| Compound | Space group | System | Method | Remark | Result |
|---|---|---|---|---|---|
| gas-phase dissociative electron attachment e⁻ + GeMe2(iPr) → GeMe(iPr)⁻ + CH3 | - | - | r2SCAN-D4//ωB97X-D3(BJ) | not checked against measurements | minimum energy thermochemically required for the reaction at 0 K 1.27 eV |
| gas-phase reaction GaEt3(NH3) → GaEt3 + NH3 | - | - | ωB97M-V//PBE0-D3(BJ) | this method missed its lab check | bond dissociation enthalpy (BDE) at 298 K 66.4 kJ mol⁻¹; Gibbs free energy change of the reaction at 298 K and 1 bar 26 kJ mol⁻¹; Gibbs free energy change of the reaction at 500 K and 1 bar -1 kJ mol⁻¹; Gibbs free energy change of the reaction at 700 K and 1 bar -28 kJ mol⁻¹ |
| F diffusion into the stepped Mo(321) surface | - | 1.8 F atoms/nm², from its most stable site up to 2.15 Å deep to that 2.15 to 4.3 Å deep | BEEF-vdW on rescaled rev-vdW-DF2 geometries | not checked against measurements; a host atom moved far off its site | overall electronic energy barrier (w/o ZPVE) 0.75 eV |
| HfCp2Cl2 adsorbed on amorphous Si2N2O with 1.7 NH2, 3.4 OH and 3.4 NH per nm² | - | coverage 0.85 per nm², intact | RPBE-D3//r2SCAN+rVV10 | not checked against measurements; one small patch, and a learned potential made the glass; the surface is metastable, as it has a lower form | adsorption energy, negative when adsorption is favourable -0.95 eV |
| a-SiO2 (4.1 F/nm²) | - | Cl atom (in Cl3MoO; bonded to Mo; one of 3 alike) of reacted MoOCl4 (split into Cl3MoO (on O) and Cl (on Si)), coverage 0.69 per nm² | PBEsol ΔSCF on r2SCAN+rVV10 geometries | not checked against measurements; one small patch, and a learned potential made the glass; the surface is metastable, as it has a lower form; other products may be lower | E_B(Cl 2p3/2) − E_B(Cl 2p3/2, Cl bonded to Mo in MoOCl4 gas) -0.61 eV |
| Al3Sc film growth from [Sc(acac)3]–AlCl3–H2 thermal ALD cycles on Al3Sc(111) terminated by both aluminum and scandium | - | doses: 10 Pa for 2 s then 100 Pa for 10 s then 100 Pa for 10 s, with 5 s purges, acac: acetylacetonate | a mean-field microkinetic model on r2SCAN+rVV10//rev-vdW-DF2 (worse than guessing on published processes) | this model missed its lab check; the model has no sink for the precursor's carbon, so any that stays limits growth; saturation is unsure, as dense layers rebuild the surface; no growth of Al3Sc, with solid C favoured; that may be false, as this functional puts deposition too far uphill | net number of Al atoms deposited per unit area per cycle at 200 °C 0.00 atoms/nm²; net number of Sc atoms deposited per unit area per cycle at 200 °C 0.00 atoms/nm² |
| wurtzite-type Al0.75Sc0.25N with magnesium substituted on 4.17% and hafnium on 4.17% of the cation sites | - | stress-free, one quasi-random Al32Sc12Hf2Mg2N48 cell | r2SCAN+rVV10 | - | density ρ 3.739 g/cm3; effective polar phonon frequency normal to the c axis 614 cm⁻¹; c-axis effective polar phonon wavenumber 498 cm⁻¹ |
| isolated Ru atom on suspended graphene with a 555-777 reconstructed double vacancy | - | - | HSE06+rVV10 on r2SCAN+rVV10 geometries | not checked against measurements | E_b for penetration through the sheet, from the landing site 3.52 eV |
| H–Te pair (neutral atoms, isolated) | - | lowest electronic state found, spin-unrestricted | scalar-relativistic r2SCAN | - | ⟨S^2⟩ at 1.2 Å separation 0.76; ⟨S^2⟩ at 1.3 Å separation 0.76; ⟨S^2⟩ at 1.4 Å separation 0.76 |
| SrAg2Si2 | I4/mmm | r2SCAN structure | r2SCAN + SOC | - | ⟨v_F⟩ 9.02 ×10⁵ m/s |
| gas-phase reaction SiH2(NMe2)2 + HF → SiH2F(NMe2) + HNMe2 | - | - | r2SCAN-D4//PBE0-D3(BJ) | not checked against measurements; the barrier from the reactants' complex may be much higher | H_TS − ΣH(separated reactants) at 298 K, one step -8.0 kJ mol⁻¹ |
| AlRu | Pm-3m | under a constant hydrostatic pressure of 8 GPa, in tension along [100], other stresses relaxed, stress and strain counted from the hydrostatic state | GGA-PBEsol | - | true stress σ at a tensile strain of 15% 26.1 GPa; true stress σ at a tensile strain of 16.2% 25.7 GPa; true stress σ at a tensile strain of 17.5% 24.4 GPa |
| Al-doped ferroelectric orthorhombic HfO2 (Pca2_1, 12.5% of cation sites) with charge-compensating vacancies on 3.12% of the O sites and the dopants successively filling adjacent cation planes perpendicular to the a axis | - | stress-free, Hf28Al4O62 cell | LDA | not checked against measurements | lattice parameter a 5.174 Å; lattice constant b 4.948 Å; c 4.993 Å |
| underdense amorphous InGaZnO4 of density 5.24 g/cm³ | - | O atom (bonded to 2 In and 1 Ga; 2.80 Å from the defect) at an O vacancy holding two H (charge 0; as two H on metals; the missing O was bonded to 1 In, 1 Ga and 1 Zn; nearest metals Ga at 1.7 Å, Zn at 1.8 Å, In at 2.7 Å, Zn at 2.8 Å and In at 3.5 Å) | r²SCAN | not checked against measurements; a learned potential made the glass; with the core hole its sign may differ | initial-state O 1s core-level shift (CLS) from the mean O binding energy in the defect-free film -0.31 eV; initial-state chemical shift of the O 1s XPS binding energy from the same atom's defect-free value -0.09 eV |
| gaseous BBr3(OMe2)⁺ | - | doublet, cation of: tribromo(dimethyl ether)boron | ωB97X-D3(BJ) | - | smallest boron–bromine internuclear separation (central atom to ligand) 1.915 Å; longest B–Br distance from the central atom to a ligand 2.023 Å; r(B-O) 1.513 Å; minimum bond angle θ(Br–B–Br) 86 °; largest Br–B–Br bond angle 117 °; smallest angle subtended at boron by its bromine and oxygen neighbours 109 ° |
| the gas-phase reaction Pt(CH2CHCH2)2 → Pt + CH2CHCH2CH2CHCH2 | - | - | r2SCAN-D4//PBE0-D3(BJ) | not checked against measurements; spin-orbit coupling is treated only roughly; a ground state's spin is unsure | enthalpy of reaction at 298 K 405.1 kJ mol⁻¹ |
| aqueous conversion of [Hf(C2O4)2(H2O)4] (square antiprismatic, singlet, ligand bound by 4 carboxyl O) to [Hf(C2O4)2(H2O)3] (capped trigonal prismatic, singlet, ligand bound by 4 carboxyl O) | - | balanced by liquid water; ligand, in any protonation state: oxalate | PBE0-D3(BJ)/SMD//B3LYP-D4 with no outer waters | not checked against measurements | ΔG°(25 °C) 0.2 kJ mol⁻¹ |
| monoclinic ZrO2 | - | substitutional Ag impurity at the Zr site (AgZr) | HSE | - | most positive thermodynamically stable charge state 1 e; q_min (lowest stable charge state) -3 e |
| baddeleyite-type HfO2 | - | substitutional P impurity at the Hf site (PHf), charge -1, C1 symmetry, local vibrational mode: the only one | PBEsol at r2SCAN's lattice | its lab check passed, but had no case like this; may lie within the host's longitudinal optical band | harmonic vibrational wavenumber 807 cm⁻¹ |
| Cu | Fm-3m | S hopping between interstitial positions | r2SCAN+rVV10 on rescaled r2SCAN geometries | not checked against measurements; the small cell strains the saddle, raising its energy | classical energy barrier to three-dimensional migration (no ZPE) 0.64 eV; energy barrier to diffusion in 3D with zero-point vibrational energy from r2SCAN 0.62 eV |
| CH3CHCHC* dissociation to CH2CHCHC* + H* at the (0001) surface of ruthenium | - | - | RPBE//rev-vdW-DF2 | not checked against measurements | surface reaction energy ΔE, each adsorbate in its own cell -0.26 eV |
| t-Hf0.5Zr0.5O2:Gd (P42/nmc) with 6.25% Gd on the cation sublattice and 1.56% charge-compensating V_O on the O sublattice | - | clamped to the polar phase's (111) plane at -2% biaxial strain, in its own lowest orientation, one quasi-random Hf15Zr15Gd2O63 cell | r2SCAN+rVV10 | not checked against measurements; the tetragonal cell is distorted, and is tetragonal only on average | tr(ε_∞)/3 4.82 |
| Pt(111) (clean surface) | - | reaction MoO2Cl2 → MoO2Cl* + Cl* at a full inhibitor layer of acetylacetone (enol) (bound by Hacac → C5H7O2* + ½ H2; 2.4 per nm²), less one molecule per cell,, 1.67 nm² cell | optB88-vdW//r2SCAN+rVV10 | not checked against measurements | E_TS relative to the separated reactants -1.51 eV; activation barrier relative to the adsorbed state 0.09 eV; ΔE‡ shift of the TS level by the inhibitor (inhibited − uninhibited, best site on each) -0.40 eV; final-state energy with products adsorbed, relative to reactants at infinite separation -1.61 eV |
| interstitial-type H defect near the boundary of non-crystalline SiO2 on non-crystalline InGaZnO4 | - | 0.3 Å into the amorphous SiO2 from interface 2, bonded to 1 O at charge +1, bonded to 1 In + 1 Zn at charge -1, Fermi level at the VBM of amorphous InGaZnO4, against H2 molecules | r²SCAN | one site in one model; its depth differs with its charge; not checked against measurements | formation energy of the +1 charge state -2.14 eV |